At the LDA level, CdMg<sub>2</sub>O<sub>4</sub>Zn [P-4m2, No. 115] (+1% biaxial strain in the (001) plane) shows a computed band gap of 1.44 eV.

According to GGA-PBEsol, SrIr3B2 [P6/mmm] has an electronic density of states near the Fermi level (within about 0.2 eV) of 0.174 states/eV per atom, a shear modulus (VRH average) of 137.4 GPa, an E<sub>Hill</sub> of 345.5 GPa, an elastic tensor component C<sub>11</sub> of 413.8 GPa, an elastic tensor component C<sub>12</sub> of 149.5 GPa and an elastic tensor component C<sub>13</sub> of 133.0 GPa.

At the PET-OMat-S (machine-learned potential) level, CoP<sub>4</sub>Ru<sub>3</sub>Y<sub>2</sub> [C222, No. 21] shows a bulk modulus B of 155 GPa.

At the r²SCAN level, Ag<sub>2</sub>LiS<sub>4</sub>Sb [I-4, No. 82] (+1% uniaxial strain along [110], other dimensions held) shows a strain-induced change in total energy of 0.505 meV per atom and an axial stress under uniaxial loading (tensile positive) of 0.691 GPa.

According to SevenNet-l3i5 (machine-learned potential), MgPbSe<sub>6</sub>Sn<sub>4</sub> [P2/m, No. 10] (+3.6% shear strain between [001] and [010]) has a minimum optical phonon frequency ω<sub>min</sub> at the Γ point (imaginary modes negative) of -40.09 cm^-1.

According to rev-vdW-DF2, Cl<sub>2</sub>Mg<sub>2</sub>S [R-3m, No. 166] (remark: doubtful) has a directionally averaged hole effective mass (harmonic mean) of 0.685 mₑ.

At the GGA-PBEsol level, Mo<sub>5</sub>Ti<sub>3</sub> [Fmmm, No. 69] shows a θ<sub>D</sub> from the mean sound velocity of 363.4 K.

At the HSE level, GaAlNP [P3m1] shows a ΔH<sub>f</sub> of -0.46 eV atom⁻¹.

At the SevenNet-0 (machine-learned potential) level, Al<sub>2</sub>GeMgN<sub>4</sub> [Pm, No. 6] shows a mean atomic volume of 11.4 Å3/atom.

According to r²SCAN, Ge<sub>2</sub>PbSi<sub>4</sub>Sn<sub>5</sub> [P1, No. 1] has a ΔH<sub>f</sub> of 0.13 eV atom⁻¹.

At the GGA-PBEsol level, CaAl2SnO6 [R3] shows a static dielectric constant ε<sub>0</sub> of 12.7.

At the MACE-MPA-0 (machine-learned potential) level, GeSSc [P4/nmm, No. 129] shows a ΔH<sub>f</sub> of -1.21 eV atom⁻¹.

According to PET-OMat-S (machine-learned potential), ordered chalcopyrite zinc tin phosphide (at 3 GPa) has a mean atomic volume of 22.2 Å3/atom.

According to TM, O<sub>6</sub>RuSr<sub>2</sub>Ti [Fm-3m, No. 225] has a mean atomic volume of 12.1 Å3/atom.

At the LDA level, lanthanum trialuminide (LaAl<sub>3</sub>) [Pmmn, No. 59] (remark: doubtful: it includes the strain energy of another functional's geometry) shows an energy difference ΔE with respect to the P63/mmc phase of 51.67 meV per atom.

At the PET-OMAD-S (machine-learned potential) level, AlN<sub>3</sub>Sc<sub>2</sub> [Immm, No. 71] shows a ΔH<sub>f</sub> of -1.76 eV atom⁻¹.

At the EV93 level, tetragonal manganese mononitride (+3% uniaxial strain along [110], other dimensions held) shows a net magnetic moment μ of 0.00 Bohr magnetons per atom.

As measured, Al2Sc (Fd-3m) has a formation enthalpy of -141.6 kJ/mol (reaction calorimetry). According to r2SCAN-L, Al<sub>2</sub>Sc [P6/mmm, No. 191] has a ΔH<sub>f</sub> of -0.50 eV atom⁻¹.

At the r²SCAN level, MoP<sub>4</sub>TaW<sub>2</sub> [P3m1, No. 156] shows a bulk resistivity at room temperature of 18.8 μΩ·cm.

According to r2SCAN+D4, AsCsK<sub>2</sub>O<sub>4</sub> [I-42m, No. 121] (at 2.5 GPa) has a mean atomic volume of 18.8 Å3/atom.

At the r²SCAN level, B<sub>2</sub>CS [I-42d, No. 122] shows a bulk modulus B of 220 GPa.

At the CHGNet 0.3.0 (machine-learned potential) level, NbRh [P4/mmm, No. 123] (+2.4% shear strain between [100] and [001]) shows a minimum optical phonon frequency ω<sub>min</sub> at the Γ point (imaginary modes negative) of 73.49 cm^-1.

At the GGA-PBEsol level, CdF<sub>2</sub>H<sub>2</sub>O<sub>2</sub>Sr [Pm, No. 6] (on the lattice of CaCdH2O2F2) (remark: without LO-TO splitting) shows a highest optical phonon frequency at Γ of 3327 cm^-1.

According to AM05, Ti2IrNi3 [R-3m] has an electronic density of states near the Fermi level (within about 0.2 eV) of 1.268 states/eV per atom.